Calculated properties

initially bare amorphous HfO2, then modified (added HF: 10.0 per nm²), recoil ejection of H from the surface, kick along the outward normal to the H atom, which has 1 H-F bond to the surface and lies 2.12 Å below the highest atom, 1.19 nm² cell at 0 K, one trajectory after a recoil of 7.709 eV by r2SCAN molecular dynamics (remark: a learned potential made the glass) -> H rise (t = 1.42 fs) 0.54 Å, H rise (t = 2.96 fs) 1.07 Å, H rise (t = 4.82 fs) 1.58 Å, H rise (t = 7.19 fs) 2.02 Å, H rise (t = 11.53 fs) 2.51 Å, H rise (t = 18.55 fs) 3.03 Å